low-density amorphous structure of InGaZnO4 at 4.75 grams per cubic centimetre, O atom (bonded to 2 Ga and 1 Zn; 2.84 Å from the defect) at interstitial H (charge -1; as H on metal; nearest metals Ga at 1.6 Å, Ga at 3.3 Å, Zn at 3.5 Å, Zn at 3.5 Å and Ga at 3.6 Å) by DFT-r2SCAN (remark: such values missed their lab check; a learned potential made the glass; usually not the lowest form at this charge; includes a lasting rearrangement of the glass) => ¹⁷O quadrupolar coupling constant C_Q 5.45 MHz, asymmetry parameter η of the electric field gradient tensor 0.34